DFT results

Within hybrid DFT (HSE06), the La$_{\mathrm{Zr}}$-N$_{\mathrm{O}}$ associate in monoclinic ZrO$_2$ (ground-state configuration in each charge state) (remark: not checked against measurements) is found to have a defect relaxation volume in charge state +3 at E$_F$ = E$_{VBM}$ of 20.0 Å³ and a relaxation volume in charge state +3 with the Fermi level at the conduction band minimum of 18.3 Å³. The S$_{\mathrm{As}}$-Vac$_{\mathrm{In}}$ associate in CuAu-type In$_{0.5}$Ga$_{0.5}$As (chemically ordered alloy, most stable configuration at every charge state) was studied in hybrid DFT (HSE06) (remark: the spin is unsure; not checked against measurements), where its relaxation volume in charge state 0 equals -21.7 Å³, its slope of the defect formation energy versus biaxial strain in the (001) plane (tensile positive) for charge state 0 equals 160 meV/%, its lower limit over orientations of the formation energy vs. tensile strain slope, [100] uniaxial stress in the tetragonal setting, charge 0 equals 44 meV/% and its maximum strain derivative of the defect formation energy over orientations, uniaxial tension along [100] of the tetragonal cell, charge state 0 equals 112 meV/%. Within DD-r²SCAN, the Al$_{\mathrm{Si}}$-P$_{\mathrm{Si}}$ associate in zircon-type HfSiO$_4$ (ground-state configuration in each charge state) (remark: not checked against measurements) is found to have a defect relaxation volume in charge state +1 at E$_F$ = E$_{VBM}$ of 3.5 Å³ and a relaxation volume in charge state +1 with the Fermi level at the conduction band minimum of 7.4 Å³. Within DD-r²SCAN, the Sc$_{\mathrm{Al}}$-Vac$_{\mathrm{N}}$ associate in wurtzite AlN in No. 186 (ground-state configuration in each charge state) (remark: not checked against measurements) is found to have a defect relaxation volume in charge state -1 at E$_F$ = E$_{VBM}$ of 6.2 Å³, a relaxation volume in charge state -1 with the Fermi level at the conduction band minimum of -0.8 Å³, a dE_f/dε_∥ ((001) biaxial strain, tension positive, charge state -1, E$_F$ = E$_{VBM}$) of -249 meV/%, a lowest slope of formation energy vs. tensile strain among defect orientations, uniaxial stress along [100], charge -1, Fermi level at the valence band maximum of -119 meV/% and a formation energy change per unit tensile strain under [100] uniaxial stress, highest value over orientations, q = -1, E$_F$ at the valence band maximum of -74 meV/%. Within hybrid DFT (HSE06), the S$_{\mathrm{O}}$-Vac$_{\mathrm{O}}$ associate in monoclinic Ga$_2$O$_3$ (minimum-energy geometry along the jump path) (remark: a rival form or path lies close; not checked against measurements) is found to have a relaxation volume in charge state 0 of 6.9 Å³. Within DFT (r2SCAN), La on Hf's site next to Y on Zr's site in HfZrO4 in Pc (an ordered alloy, in its lowest form at each charge) (remark: not checked against measurements) is found to have a relaxation volume in charge state 0 of 21.0 Å³, a slope of the defect formation energy versus biaxial strain in the (001) plane (tensile positive) for charge state 0 of -301 meV/% and a ∂E$_{form}$/∂ε for [100] uniaxial loading with free lateral relaxation, tensile strain positive, charge 0 of -97 meV/%. Within HSEsol, the F$_{\mathrm{O}}$-In$_{\mathrm{Hf}}$ associate in baddeleyite-type HfO$_2$ (ground-state configuration in each charge state) (remark: not checked against measurements) is found to have a defect relaxation volume in charge state +1 at E$_F$ = E$_{VBM}$ of 2.4 Å³ and a relaxation volume in charge state +1 with the Fermi level at the conduction band minimum of 4.2 Å³. Mo$_{\mathrm{i}}$ in zinc blende SiC (minimum-energy geometry along the jump path) was studied in DFT (r2SCAN) (remark: not checked against measurements), where its relaxation volume in charge state 0 equals 19.1 Å³. Within RPBE, S$_{\mathrm{Pt}}$ in Pt in No. 225 (remark: the same calculation in PBEsol missed its lab check) is found to have a relaxation volume ΔV$_{rel}$ of 3.4 Å³, a lowest (most negative or least positive) strain derivative of the formation energy among defect orientations, (111) biaxial tension of -59 meV/%, a maximum dE_f/dε over defect orientations for biaxial tensile strain in the (111) plane of -29 meV/% and a formation energy change per unit tensile strain under [100] uniaxial stress of -8 meV/%. Cl diffusing interstitially in IrO$_2$ in No. 136 (Cl on the O site with that atom kicked out in the ground state, at the highest saddle point for 3D diffusion, where Cl has 3 Ir and 6 O neighbors and host O is off-lattice) was studied in DFT (r2SCAN) (remark: rough, from a coarse k-mesh), where its relaxation volume ΔV$_{rel}$ equals 12.2 Å³. Within DFT-PBEsol, Cr$_{\mathrm{i}}$ in bixbyite In$_2$O$_3$ (minimum-energy geometry along the jump path) (remark: depends on the cell's size; a rival form or path lies close; not checked against measurements) is found to have a defect relaxation volume in charge state +3 at E$_F$ = E$_{VBM}$ of 10.5 Å³ and a relaxation volume in charge state +3 with the Fermi level at the conduction band minimum of 26.4 Å³. Pt on Ti's site next to a vacancy of Ti in α-Ti in P63/mmc (in the lowest form on its migration path) was studied in RPBE (remark: a rival form or path lies close; the same calculation in PBEsol missed its lab check), where its relaxation volume ΔV$_{rel}$ equals -11.7 Å³. Within DFT-PBEsol, the F$_{\mathrm{O}}$-Vac$_{\mathrm{O}}$ associate in rhombohedral LaAlO$_3$ in No. 167 (minimum-energy geometry along the jump path) (remark: rough, as the host's stress is far from linear; the pair may not be bound; a rival form or path lies close; not checked against measurements) is found to have a defect relaxation volume in charge state +3 at E$_F$ = E$_{VBM}$ of 2.0 Å³ and a relaxation volume in charge state +3 with the Fermi level at the conduction band minimum of -1.5 Å³. Within DFT (r2SCAN), the Sn$_{\mathrm{Ta}}$-Vac$_{\mathrm{Ta}}$ associate in θ-TaN in No. 187 (minimum-energy geometry along the jump path) (remark: a rival form or path lies close; not checked against measurements) is found to have a relaxation volume ΔV$_{rel}$ of 1.6 Å³. Hf$_{\mathrm{C}}$ in diamond (C) (ground-state configuration in each charge state) was studied in DD-r²SCAN, where its relaxation volume in charge state 0 equals 15.8 Å³, its slope of the defect formation energy versus biaxial strain in the (001) plane (tensile positive) for charge state 0 equals -826 meV/%, its rate of change of the formation energy with uniaxial-stress tensile strain along [110], q = 0, lowest value over orientations equals -533 meV/% and its strain sensitivity of the defect formation energy under [110] uniaxial tensile stress, signed maximum over orientations (q = 0) equals -285 meV/%. The Vac$_{\mathrm{Cd}}$-Vac$_{\mathrm{Te}}$ associate in zinc blende CdTe (ground-state configuration in each charge state) was studied in hybrid DFT (HSE06) (remark: not checked against measurements), where its defect relaxation volume in charge state +2 at E$_F$ = E$_{VBM}$ equals 28.9 Å³, its relaxation volume in charge state +2 with the Fermi level at the conduction band minimum equals 56.5 Å³, its lowest (most negative or least positive) strain derivative of the formation energy among defect orientations, (001) biaxial tension, charge state +2, Fermi level at the valence band maximum equals -77 meV/%, its largest (most positive) strain derivative of the formation energy among defect orientations, (001) biaxial tension, charge state +2, Fermi level at the valence band maximum equals 3 meV/%, its lowest slope of formation energy vs. tensile strain among defect orientations, uniaxial stress along [110], charge +2, Fermi level at the valence band maximum equals -45 meV/% and its formation energy change per unit tensile strain under [110] uniaxial stress, highest value over orientations, q = +2, E$_F$ at the valence band maximum equals 13 meV/%. Within hybrid DFT (HSE06), the La$_{\mathrm{Al}}$-Zr$_{\mathrm{Al}}$ associate in alpha-Al$_2$O$_3$ (ground-state configuration in each charge state) (remark: not checked against measurements) is found to have a defect relaxation volume in charge state +1 at E$_F$ = E$_{VBM}$ of 28.7 Å³, a relaxation volume in charge state +1 with the Fermi level at the conduction band minimum of 36.9 Å³, a dE_f/dε_∥ ((001) biaxial strain, tension positive, charge state +1, E$_F$ = E$_{VBM}$) of -824 meV/% and a formation energy change per unit tensile strain under [100] uniaxial stress, q = +1, E$_F$ at the valence band maximum of -289 meV/%. S$_{\mathrm{O}}$ in quartz-type GeO$_2$ (ground-state configuration in each charge state) was studied in DD-r²SCAN (remark: not checked against measurements), where its relaxation volume in charge state 0 equals 18.7 Å³, its slope of the defect formation energy versus biaxial strain in the (001) plane (tensile positive) for charge state 0 equals -67 meV/%, its rate of change of the formation energy with uniaxial-stress tensile strain along [100], q = 0, lowest value over orientations equals -52 meV/% and its strain sensitivity of the defect formation energy under [100] uniaxial tensile stress, signed maximum over orientations (q = 0) equals -9 meV/%. Within DD-r²SCAN, vanadium (V, which isn't a vacancy) on Sn's site in rutile SnO2 in P42/mnm (in its lowest form at each charge) (remark: not checked against measurements) is found to have a relaxation volume in charge state 0 of -6.9 Å³. Rh$_{\mathrm{Fe}}$ in bcc Fe was studied in DFT-PBEsol (remark: the same calculation in RPBE missed its lab check), where its relaxation volume ΔV$_{rel}$ equals 5.4 Å³, its dE_f/dε for biaxial strain in the (110) plane, tension positive equals -93 meV/% and its formation energy change per unit tensile strain under [100] uniaxial stress equals -23 meV/%. Within DD-r²SCAN, the Ga$_{\mathrm{Mg}}$-Vac$_{\mathrm{Mg}}$ associate in periclase (MgO) (ground-state configuration in each charge state) (remark: not checked against measurements) is found to have a defect relaxation volume in charge state -1 at E$_F$ = E$_{VBM}$ of 0.4 Å³, a relaxation volume in charge state -1 with the Fermi level at the conduction band minimum of -10.0 Å³, a lowest (most negative or least positive) strain derivative of the formation energy among defect orientations, (001) biaxial tension, charge state -1, Fermi level at the valence band maximum of -12 meV/%, a largest (most positive) strain derivative of the formation energy among defect orientations, (001) biaxial tension, charge state -1, Fermi level at the valence band maximum of 5 meV/%, a lowest slope of formation energy vs. tensile strain among defect orientations, uniaxial stress along [110], charge -1, Fermi level at the valence band maximum of -6 meV/% and a formation energy change per unit tensile strain under [110] uniaxial stress, highest value over orientations, q = -1, E$_F$ at the valence band maximum of 11 meV/%. Within DFT (r2SCAN), Ar bound to the Co vacancy in CoAl in No. 221 (Ar coordination: 8 Al + 6 Co) (remark: run without spin, though r2SCAN would give the crystal moments; rough, from a coarse k-mesh) is found to have a relaxation volume ΔV$_{rel}$ of 14.8 Å³. The Ag$_{\mathrm{Zn}}$-Vac$_{\mathrm{Zn}}$ associate in wurtzite ZnO in No. 186 (ground-state configuration in each charge state) was studied in HSEsol (remark: not checked against measurements), where its defect relaxation volume in charge state -1 at E$_F$ = E$_{VBM}$ equals 1.4 Å³, its relaxation volume in charge state -1 with the Fermi level at the conduction band minimum equals -1.0 Å³, its dE_f/dε_∥ ((001) biaxial strain, tension positive, charge state -1, E$_F$ = E$_{VBM}$) equals -21 meV/%, its lowest slope of formation energy vs. tensile strain among defect orientations, uniaxial stress along [100], charge -1, Fermi level at the valence band maximum equals -35 meV/% and its formation energy change per unit tensile strain under [100] uniaxial stress, highest value over orientations, q = -1, E$_F$ at the valence band maximum equals 9 meV/%. Within DFT (r2SCAN), B bound to the C vacancy in Mo$_2$C in No. 60 (boron with 6 Mo in its first coordination shell) (remark: rough, from a coarse k-mesh) is found to have a relaxation volume ΔV$_{rel}$ of 2.2 Å³.